First-principles data

GaAl2N2P (P21) was studied in r²SCAN (remark: without LO-TO splitting), where its ω_max(Γ) equals 679 cm-1.